Simulation summary

VS2, sheet, +2.4% biaxial strain in its plane / SevenNet-l3i5 (machine-learned potential) / strain energy per atom 8.894 meV atom⁻¹ / mean normal membrane stress (tension positive) 1.919 N/m
In₆AlP₅As₂ (R3m) / rVV10 / mean atomic volume 26.8 Å³ per atom
BaPbHfZrO₆ (Pmmm) / DFT-PBE (remark: doubtful) / effective mass of electrons 0.66 m0
YFeNi₄Se₈ (F4̄3m), pressure: 1.5 GPa / DFT-PBE / mean atomic volume 20.3 Å³ per atom
KInS₂ (R3̄m) / HSE06@PBE / calculated energy gap 2.94 eV
Cu₂Zn₃O₅ (R3m) / SevenNet-l3i5 (machine-learned potential) / lowest zone-center optical phonon frequency (negative if imaginary) 30.64 cm-1
TaNbCN (P3m1), +2.4% biaxial strain parallel to (0001) / rSCAN / calculated energy gap 0.00 eV
Mg₂CdHgTe₄ (Cm) / HSE06@PBE / calculated smallest direct gap 1.612 eV